r²SCAN predicts that K3NaOsO6 (R-3c) has a formation energy of -1.58 eV per atom. r2SCAN+U gives the cesium lithium uranium chloride CsLi2UCl6 (C2/c, No. 15) a nearest neighbours (Li–Cl) of 2.30 Å, a nearest neighbours (U–Cl) of 2.73 Å and a nearest neighbours (Cs–Cl) of 3.45 Å. r²SCAN gives the Nb-W-Mo compound NbWMo4 (C2/m, No. 12) a bulk modulus of 263 GPa. r²SCAN predicts that the Cr-Co-Ir compound CrCo2Ir (P4/mmm, No. 123) has a states at Fermi level with spin-orbit coupling of 0.69 per eV per atom and a cohesive energy with spin-orbit coupling of 4.82 eV/atom. r²SCAN gives the Sc-Au-In compound ScAuIn (P-62m, No. 189) a formation energy of -0.74 eV per atom. r2SCAN shifted to the HSE06 gap predicts that the lanthanum technetium oxide La2TcO6 (P21/c, No. 14) has a refractive index at 589 nm (at 56° from a) of 1.36, a refractive index at 589 nm (along b) of 1.84 and a refractive index at 589 nm (at 24° from c) of 2.03. r2SCAN+rVV10 predicts that the cesium rubidium lithium antimonide CsRbLi4Sb2 (Pmm2, No. 25) has a distance to the next valence band of 0.30 eV. r2SCAN+rVV10 gives the Ba-Pd-Bi compound BaPdBi (P-6m2, No. 187) a permittivity at 633 nm (ε1) of 0.71 and a permittivity at 633 nm (ε2) of 15. r²SCAN gives MnPdCu2 (P4/mmm) a shear modulus of 65.4 GPa, a Young's modulus of 171 GPa, a Poisson ratio of 0.31, a density of 9.06 g/cm³, a hydrostatic bulk modulus of 150 GPa and a universal anisotropy index of 0.91. r²SCAN gives Y5NiRu4 (P4/mmm) a colour CIELAB (L*) of 72, a colour CIELAB (a*) of 4, a colour CIELAB (b*) of 6 and a colour CIELAB (C*) of 7. r2SCAN+rVV10 gives C15H16Br2Cl2O4V (P2/c, No. 13) an energy above hull of 239 meV/atom, a cohesive energy of 4.70 eV/atom and a density of 2.10 g/cm³. r²SCAN gives parafransoletite (Ca3Be2(HPO4)2(PO4)2·4H2O) a bulk over shear modulus of 1.62, a longitudinal sound speed of 6.35 km/s, a transverse sound speed of 3.70 km/s, a mean sound speed of 4.10 km/s, a Debye temperature of 571 K and a minimum lattice thermal conductivity of 1.7 W/(m K). r2SCAN+rVV10 predicts that the Cu-Bi compound CuBi2 (C2/m, No. 12) has a nearest neighbours (Cu–Cu) of 2.59 Å and a nearest neighbours (Cu–Bi) of 2.81 Å. r²SCAN gives the scandium rhodium phosphide ScRh3P2 (C2/m, No. 12) a plasma frequency of 2.22 eV, a rms Fermi velocity of 3.20 ×10⁵ m/s, a resistivity times mean free path of 34.3 ×10⁻¹⁶ Ω m², a lowest plasma frequency of 1.11 eV, a highest plasma frequency of 2.61 eV and a resistivity times mean free path along best axis of 25.1 ×10⁻¹⁶ Ω m². r²SCAN predicts that Gd3IO8 (Cmcm, No. 63) has a field gradient Vzz (I) of 2.88 ×10²¹ V/m², a field gradient's asymmetry (I) of 0.43, a quadrupole coupling size (I) of 47.9 MHz and a highest NQR line (I) of 13.9 MHz. r2SCAN+rVV10 predicts that C9H18N2O3S (P-1, No. 2) has an electrons per atom (filled shells, C 2p) of 3.0, a band centre from the valence band top (filled shells, C 2p) of -4.54 eV, an electrons per atom (filled shells, H 1s) of 0.7, a band centre from the valence band top (filled shells, H 1s) of -4.99 eV, an electrons per atom (filled shells, O 2p) of 4.9 and a band centre from the valence band top (filled shells, O 2p) of -2.26 eV. HSE predicts that the cobalt platinum telluride Co2PtTe4 (Fd-3m, No. 227) has a computed band gap with spin-orbit coupling of 0.00 eV. r²SCAN gives the strontium manganese copper arsenide Sr3Mn2Cu2As4 (P-3m1, No. 164) a hole mass (in the ab plane) of 0.20 m_e and a hole mass (along c) of 2.5 m_e. r²SCAN gives Mg3RhGa4 (C2/m) an electrons per atom (filled shells, Rh 4d) of 8.6, a band centre from the Fermi level (filled shells, Rh 4d) of -2.79 eV, an electrons per atom (filled shells, Ga 4s) of 1.3, a band centre from the Fermi level (filled shells, Ga 4s) of -6.67 eV, an electrons per atom (filled shells, Ga 4p) of 2.6 and a band centre from the Fermi level (filled shells, Ga 4p) of -3.49 eV. r²SCAN gives Y8GaP3Se4 (R-3m, No. 166) (remark: metallic, and in good metals electrons carry most of the heat) a bulk over shear modulus of 1.50, a longitudinal sound speed of 5.38 km/s, a transverse sound speed of 3.20 km/s, a mean sound speed of 3.54 km/s, a Debye temperature of 366 K and a minimum lattice thermal conductivity of 0.79 W/(m K). r2SCAN+U shifted to the HSE06 gap gives MnTiSb2O8 (Cmmm, No. 65) a refractive index at 589 nm (along a) of 2.42, a refractive index at 589 nm (along b) of 2.42 and a refractive index at 589 nm (along c) of 2.41. r2SCAN+rVV10 gives the lanthanum zirconium antimonide LaZrSb2 (R-3m, No. 166) a nearest neighbours (Zr–Sb) of 2.96 Å and a nearest neighbours (La–Sb) of 3.20 Å. r2SCAN+rVV10 gives Au3Ge2Bi2 (C2/m, No. 12) an absorption of a small sphere in water (400 to 700 nm) of 14 μm²/μm³ and an absorption of a small sphere in water (700 to 1350 nm) of 3.2 μm²/μm³. r²SCAN predicts that Sc3Hf5 (Pmm2) has a cohesive energy with spin-orbit coupling of 5.26 eV/atom. r²SCAN predicts that La3Au2Sn4 (C2/m) has a resistivity times mean free path along worst axis of 37.9 ×10⁻¹⁶ Ω m². r2SCAN+U predicts that the sodium thallium plutonium chloride NaTlPuCl6 (P-31c, No. 163) has a magnetisation of 0.16 T. r²SCAN predicts that SrPt5Al2 (Immm) has a mean Bader charge (Sr) of 1.44 e, a mean Bader charge (Pt) of -1.14 e and a mean Bader charge (Al) of 2.13 e. r²SCAN gives the rubidium potassium sodium hydride RbKNaH3 (P21/m, No. 11) a mean Bader basin volume (Rb) of 30.7 Å³, a mean Bader basin volume (K) of 23.7 Å³, a mean Bader basin volume (Na) of 10.9 Å³ and a mean Bader basin volume (H) of 20.0 Å³. r²SCAN gives La3Cu4P4O2 (I4/mmm) a plasma frequency of 2.69 eV, a rms Fermi velocity of 4.10 ×10⁵ m/s, a resistivity times mean free path of 33.5 ×10⁻¹⁶ Ω m², a lowest plasma frequency of 0.97 eV, a highest plasma frequency of 3.22 eV and a resistivity times mean free path along best axis of 24.4 ×10⁻¹⁶ Ω m². r²SCAN predicts that YRh4Ag (F-43m) has a plasma frequency of 4.62 eV, a rms Fermi velocity of 3.46 ×10⁵ m/s and a resistivity times mean free path of 8.94 ×10⁻¹⁶ Ω m². r²SCAN gives Hf3Fe4Ge2Si2 (Immm, No. 71) a states at the Fermi level of 0.49 per eV per atom. r²SCAN gives Sr2WN3 (C2/c) a nearest neighbours (W–N) of 1.85 Å and a nearest neighbours (Sr–N) of 2.60 Å.